Simulation summary

crystal	system	functional	remark	adsorption energy before reaction (negative if bound) [eV]	reaction energy (from the separated reactants to the product) [eV]
2×1-reconstructed silicon (001) surface passivated with hydrogen	reaction SnCl2(g) + H* → SnHCl2* (insertion in a surface bond) at a surface Si atom, slab area 2.36 nm² per cell	r²SCAN+rVV10	not checked against measurements	-0.63	-0.50